2H-SiC in P6<sub>3</sub>mc, #186, (11-20)-oriented surface, H-passivated thin film, t = 7.7 Å by DFT-PBEsol => γ (relative to bulk and molecular H<sub>2</sub>) 0.001 J/m^2
hexagonal-diamond Ge in P63/mmc, (10-11) surface, 7.8 Å film, hydrogen-capped by PET-OMAD-S (machine-learned potential) => γ (relative to bulk and molecular H<sub>2</sub>) 0.342 J/m^2
orthorhombic ordered Si<sub>0.5</sub>Ge<sub>0.5</sub> in Amm2, #38, (010)-oriented surface, H-passivated thin film, t = 9.9 Å by DFT (LDA) (remark: doubtful: it includes the strain energy of another functional's geometry) => γ (relative to bulk and molecular H<sub>2</sub>) 0.188 J/m^2
Sn2GeSi in R3m, (11-20) surface, 4.3 Å film, hydrogen-capped by MACE-MPA-0 (machine-learned potential) => γ (relative to bulk and molecular H<sub>2</sub>) 0.275 J/m^2
SnGe in R-3m, (0001) surface, 7.1 Å film, hydrogen-capped by DFT-PBEsol => γ (relative to bulk and molecular H<sub>2</sub>) 0.414 J/m^2
Si-XII, (10-10)-oriented surface, H-passivated thin film, t = 8.9 Å by DFT-PBE => γ (relative to bulk and molecular H<sub>2</sub>) 0.100 J/m^2
rhombohedral ordered Sn<sub>0.25</sub>Si<sub>0.25</sub>Ge<sub>0.5</sub> in R3m, #160, (11-20)-oriented surface, H-passivated thin film, t = 6.3 Å by PET-MAD-S 1.6 (machine-learned potential) => γ (relative to bulk and molecular H<sub>2</sub>) 0.344 J/m^2
cubic C in Fd-3m, #227, (111)-oriented surface, H-passivated thin film, t = 16.4 Å by DFT (LDA) (remark: doubtful: it includes the strain energy of another functional's geometry) => γ (relative to bulk and molecular H<sub>2</sub>) -1.060 J/m^2